First-principles data

We ran r²SCAN on BaCa5Au6 [P2/m] and found that its permittivity at 633 nm (ε1) is -4.2 and its permittivity at 633 nm (ε2) is 4.5.